[PBEsol on HSE06 geometries] monoclinic HfO2 (P21/c), S on O's site next to Ti on Hf's site, charge -2, spin 1, on the O site with 3 Hf at a mean 2.08 Å, about C1 symmetry: combined contribution of all hafnium atoms to the net spin magnetisation = 0.29 electrons, combined contribution of all oxygen atoms to the net spin magnetisation = 0.34 electrons, combined contribution of all sulfur atoms to the net spin magnetisation = 0.03 electrons, combined contribution of all titanium atoms to the net spin magnetisation = 1.34 electrons